At the DFT (PBEsol) level, Sr4Po3S (Pm-3m) (remark: doubtful: the cell and its end members may not have kept one structure) shows an energy of mixing from SrPo and SrS in the Fm-3m structure of 99.60 meV/atom.